Calculations on the (010) surface plane of ordered Hf₀.₅Zr₀.₅O₂ (space group #7) (10.1 Å thick film) with PBEsol yield a surface energy σ of 1.88 J m⁻².
With optB86b-vdW, we obtain for the (100) surface plane of BaFeCoAs₂ (space group #119) (3.9 Å thick film) (remark: doubtful: it includes the strain energy of another functional's geometry) a surface energy σ of 1.32 J m⁻².
With PBEsol, we obtain for the (010) surface plane of Cs₂HfS₃ (space group #11) (3.9 Å thick film) a surface energy σ of 0.15 J m⁻².
With EAM (force field), we obtain for the (010) surface plane of PtNiCu₂ (space group #12) (5.3 Å thick film) a surface energy σ of 2.36 J m⁻².
Calculations on the (110) surface of galena (PbS) (space group Fm-3m) (10.6 Å film) with revPBE (remark: doubtful: it includes the strain energy of another functional's geometry) yield a surface energy σ of 0.37 J m⁻².
With SCAN, we obtain for the (001) surface plane of zincospiroffite (Zn₂Te₃O₈) (11.5 Å thick film) (remark: doubtful: it includes the strain energy of another functional's geometry) a surface energy σ of 0.42 J m⁻².
Calculations on the (11-20) surface plane of PbZnS₂ (space group #160) (7.8 Å thick film) with PET-MAD-S 1.6 (machine-learned potential) yield a surface energy σ of 0.32 J m⁻².
Calculations on the (11-20) surface of MgZnO2 (space group P3m1) (9.8 Å film) with rigid-ion Morse (force field) yield a surface energy σ of 1.27 J m⁻².
With optB88-vdW, we obtain for the (110) surface plane of rocksalt AlAs (13.0 Å thick film) (remark: doubtful: it includes the strain energy of another functional's geometry) a surface energy σ of 0.76 J m⁻².
Calculations on the (001) surface plane of wolframite-type ZnWO₄ (10.0 Å thick film) with PBE yield a surface energy σ of 0.77 J m⁻².
Calculations on the (010) surface plane of GaAlS₃ (space group #9) (9.6 Å thick film) with PW91 (remark: doubtful: it includes the strain energy of another functional's geometry) yield a surface energy σ of 0.48 J m⁻².
With PET-OMAD-S (machine-learned potential), we obtain for the (110) surface plane of Sc₂InAl₂N₅ (space group #12) (11.7 Å thick film) a surface energy σ of 2.31 J m⁻².